Computed values

Calculations on a freestanding 0.23-nm-thick (110)-oriented thin film of niobium (Im3̄m, no. 229) (thickness 1 ML, temperature 300 K, current direction [001]) with PBEsol + non-self-consistent spin-orbit coupling on rescaled r²SCAN geometries (remark: not checked against measurements) yield a width-normalised ballistic conductance for a chemical potential shift of -0.2 eV of 6.32 G₀/nm, a width-normalised ballistic conductance for a chemical potential shift of -0.1 eV of 7.36 G₀/nm, a width-normalised ballistic conductance for a chemical potential shift of +0.1 eV of 8.64 G₀/nm and a width-normalised ballistic conductance for a chemical potential shift of +0.2 eV of 8.56 G₀/nm.

Calculations on the aqueous conversion of [Cu(C3H4N2)(H2O)2]⁺ (distorted T-shaped, singlet, ligand bound by 1 ring N, protonated at ring N) to [Cu(C3H4N2)(H2O)]⁺ (linear, singlet, ligand bound by 1 ring N, protonated at ring N) (balanced by liquid water; ligand, in any protonation state: imidazole) with ωB97M-V/SMD//B3LYP-D4 with no outer waters (remark: not checked against measurements) yield a Gibbs energy change under standard-state conditions at 25 °C of -4.0 kJ mol⁻¹.

Calculations on an In atom (bonded to 5 O; to 6 O without the defect; 3.11 Å from the defect) at interstitial H (charge +1; as a hydroxyl; nearest metals In at 2.6 Å, In at 2.7 Å, Zn at 2.8 Å, Zn at 3.0 Å and In at 3.1 Å) in amorphous InGaZnO4 of low density (5.53 g/cm³) with DFT (r2SCAN) (remark: not checked against measurements; a learned potential made the glass; without the cell's charged background, about 0.2 eV higher per unit of positive charge; with the core hole its sign may differ) yield an initial-state chemical shift of the In 1s binding energy from its mean in the defect-free film of 0.16 eV and an initial-state ΔBE(In 1s) vs. the same atom without the defect of 0.25 eV.

With rev-vdW-DF2//r²SCAN+rVV10, we obtain for a neutral Sb atom on Si's site in H-terminated Si(001)-(2×1) under +3.0% in-plane strain (A = 2.51 nm² per surface cell) (remark: r2SCAN+rVV10 missed its lab check) a sixth-layer segregation energy, referenced to the ninth layer, negative if favourable of -0.02 eV and a segregation energy from the ninth atomic layer to the top atomic layer, with that site's H gone to the gas as ½ H2 (negative if favourable) of -1.02 eV.

Calculations on gaseous ZrHF3 (name: trifluorohydridozirconium) with ωB97M-V//ωB97X-D3(BJ) (remark: not checked against measurements) yield a first vertical ionization energy of 11.83 eV, an adiabatic ionization energy (AIE) of 10.80 eV, an EA_ad of 0.54 eV and a vertical detachment energy (VDE) of the anion of 1.46 eV.

Calculations on the etch step *RuBr + *Br → RuBr2(g) (the Ru is an adatom, and takes Br from the terrace) on Ru(0001) with 1.0 Br per nm² on its terrace (1.01 nm² cell) with r²SCAN+rVV10 (remark: not checked against measurements) yield a ΔE_r for forming the adsorbed products, before they desorb of -0.02 eV.

Calculations on an isolated neutral Si–Mo atom pair (lowest state found, referenced to the free atoms) with scalar-relativistic CCSD(T) (remark: not checked against measurements) yield an E_int at R = 2.2 Å of -1.887 eV.

Calculations on the (Sn_Al + V_Al) complex in 2H-aluminum nitride (in the lowest-energy configuration along its migration path) with DFT (r2SCAN) (remark: a rival form or path lies close; not checked against measurements) yield a lowest eigenvalue of the elastic dipole tensor in charge state -2, with the Fermi level at the VBM (positive for lattice expansion) of -1.0 eV, an intermediate principal value of the elastic dipole tensor (positive = expansive) for charge state -2, Fermi level at the VBM of 25.9 eV and a largest principal value of the elastic dipole tensor in charge state -2 with the Fermi level at the VBM (positive for lattice expansion) of 25.9 eV.

With DFT (r2SCAN), we obtain for a Ga atom (bonded to 4 O at 1.84 to 1.89 Å) in amorphous In-Ga-Zn oxide (In:Ga:Zn = 1:2:1) (defect-free, quenched sample 2) (remark: such values missed their lab check; a learned potential made the glass) a C_Q (e²qQ/h) of ⁷¹Ga of 13.3 MHz and an EFG tensor asymmetry of 0.87.

Calculations on Ni(CO)⁻ formation from gaseous Ni(CO)(N₂) by electron-induced dipolar dissociation with loss of N₂⁺ with B2GP-PLYP-D3(BJ)//ωB97X-D3(BJ) (remark: not checked against measurements) yield a 0 K thermochemical limit for the reaction of 16.17 eV.

Calculations on YNi2B2 (C2/c) (r2SCAN structure, axes b < c < a) with r²SCAN + Boltzmann transport with a constant relaxation time (remark: this method missed its lab check on Hall coefficients for a constant mean free path; so anisotropic that a polycrystal's value can lie far from the mean) yield a direction-averaged initial slope dρ_H/dB of the ordinary Hall resistivity at 295 K (negative if electron-like) of 1.06 ×10⁻¹⁰ m³/C.

With DFT (PBEsol), we obtain for wurtzite Zn0.67Mg0.33O with Ti on 2.08% of the cation sites and compensating vacancies on 2.08% of the cation sites (stress-free, one quasi-random Zn30Mg16TiO48 cell, single domain) (remark: not checked against measurements) a piezoelectric stress constant e33 of 1.40 C m⁻², a piezoelectric stress constant e31 of -0.57 C m⁻², a piezoelectric stress constant e15 of -0.42 C m⁻² and an e31,f piezoelectric coefficient of a substrate-clamped film of -1.38 C m⁻².